First-principles data

[DFT-r2SCAN] ZnCrN2 (zinc chromium nitride) (space group Pna2_1): net magnetization = 0.50 μ_B/atom
[r2SCAN+rVV10] InGaSb4 (space group R3m): formation energy per atom = -0.06 eV/atom
[r2SCAN+rVV10] Cl5Cs2IMnTl (space group P4/mmm): volumetric mass density = 4.32 g cm⁻³, energy relative to the most stable decomposition products = 69 meV per atom, cohesive energy Ec = 3.20 eV/atom, D(EF) = 0.15 per eV per atom
[DFT-r2SCAN] CuAu-ordered copper indium sulfide (space group P-4m2): modulus of rigidity (G) = 27 GPa, elastic modulus = 73 GPa
[DFT-PBEsol] Cr2Cd2C (chromium cadmium carbide) (space group P-3m1): compression modulus = 134 GPa
[r2SCAN+U+rVV10] AgFeO4Se (space group P2_1/c): formation energy per atom = -1.03 eV/atom
[DFT-r2SCAN] Sc3O5 (space group P-1): atomic volume = 11.5 Å³ per atom
[DFT-r2SCAN] Pt-Ga compound Pt3Ga5 (space group P6_3mc), no spin: atomic volume = 17.0 Å³ per atom
[r2SCAN+rVV10] Be4SnS4 (beryllium tin sulfide) (space group P3m1): atomic volume = 15.8 Å³ per atom
[DFT-r2SCAN] Sb2TeO8 (space group P-1), no spin: volumetric mass density = 6.43 g cm⁻³, cohesive energy Ec = 3.87 eV/atom
[DFT-r2SCAN] LuVO3 (space group Pnma): formation energy per atom = -3.27 eV/atom
[rev-vdW-DF2] LaInTe2 (lanthanum indium telluride) (space group I4_1/amd): formation energy per atom = -1.03 eV/atom